DFT results

V3Ni2Si [Fd-3m, #227] by DFT (PBEsol) => bulk modulus B 207 GPa
NbC6 [R-3m, #166] by DFT (r2SCAN) => bulk modulus B 256 GPa
CuB2O4 (copper metaborate) [I-42d, #122] by r2SCAN+U => bulk modulus B 190 GPa
K2Fe2Cl7 [Imma, #74] by r2SCAN+U+rVV10 => bulk modulus B 33 GPa
NaCaSb [P4/nmm, #129] by DFT (r2SCAN) => bulk modulus B 34 GPa
SrLaFeTaO6 [Pc, #7] by r2SCAN+U => bulk modulus B 152 GPa
KGe2N3 [Cmc21, #36] by DFT (r2SCAN) => bulk modulus B 157 GPa
Fe2Co4AlSi [P4/mmm, #123] by DFT (r2SCAN) => bulk modulus B 219 GPa
ScVIr5SnB2 [Pmc21, #26] by DFT (r2SCAN) => bulk modulus B 246 GPa
YAl2N3 [Cmc21] by DFT (r2SCAN) => bulk modulus B 176 GPa
NiCr2GeO6 [R3] by r2SCAN+U => bulk modulus B 227 GPa
Ni2Mo3O8 [P63mc, #186] by r2SCAN+U+rVV10 => bulk modulus B 199 GPa
MgSiO3 [R3c] by DFT (r2SCAN) => bulk modulus B 243 GPa; vs expt.: MgSiO3 (perovskite, Pnma): bulk modulus 245 GPa (single crystal, 295 K, aggregate value from single-crystal moduli, Brillouin scattering)
Mg2V3O8 [P63mc, #186] by r2SCAN+U => bulk modulus B 152 GPa
Mg3MoN4 [P-1] by DFT (r2SCAN) => bulk modulus B 150 GPa
rock-salt MnO [Fm-3m] by DFT (r2SCAN) => bulk modulus B 165 GPa; vs expt.: bulk modulus 148 GPa (halite, static compression)